Calculated properties

crystal  space group  case  method  remark  Be 1s core-level binding energy shift relative to substitutional Be on the B site in charge state -1 [eV]
h-boron nitride  P6_3/mmc, #194  Be(B)-B(N) pair, at the measured lattice, charge +3, atom: Be with 3 N at 1.73 to 1.78 Å and 1 B at 2.00 Å, part of the defect  PBEsol ΔSCF on r²SCAN geometries  such values missed their lab check, which had only other elements  7.73